First-principles data

1. Cs₂AgF₄ (space group Cmce, #64): r2SCAN0 spin magnetic moment of Ag 0.64 Bohr magnetons